Calculated properties

InGa3O6 [R3], +0.75% uniaxial strain along [0001] / PBEsol / lattice constant a 5.122 Å / lattice constant c 13.78 Å / density 6.683 g/cm³ / mean distance to the nearest neighbour 1.957 Å / shortest distance from In to its first shell of neighbours 2.084 Å / longest distance from In to its first shell of neighbours 2.261 Å
Y2Ge2O5 [P-3m1] / rev-vdW-DF2 / lowest optical phonon at the zone centre (negative if imaginary) -189.9 cm⁻¹
Lu2WTe6 [R-3], at 1.5 GPa / MACE-MPA-0 (machine-learned potential) / volume 29.9 Å³ per atom
BaCaPt3O8 [R3m] / HSE06@PBE / theoretical band gap 2.21 eV
SrMnOS [R3m], at 4 GPa / PBEsol / net magnetic moment 1.25 μB per atom
NaAlTe2 [I4/mcm], at 1 GPa / r2SCAN / volume 28.3 Å³ per atom
Sn3SSe5 [P3m1], -1% biaxial strain in the (0001) plane / PBE+D3(BJ) / volume 24.8 Å³ per atom
GeSi4C [Cm] / PET-MAD-S 1.6 (machine-learned potential) / volume 16.7 Å³ per atom
Sr2AgGaO4 [P4/mmm], +4.5% shear strain between [110] and [001] / PET-OMAD-S (machine-learned potential) / energy relative to the unstrained cell 1.520 meV/atom / shear stress 0.737 GPa
PdCd [P-6m2] / PBEsol+SOC / theoretical band gap 0.00 eV
CsCl-type rubidium chloride, +1% biaxial strain in the (110) plane / GLLB-SC / theoretical smallest direct gap 9.445 eV [expt.: unstrained RbCl (NaCl type, Fm-3m): band gap = 8.2 eV]
Ti3CN2 [C2/m], C2/m order / TPSS / density of states within about 0.4 eV of the Fermi level 0.337 states/eV per atom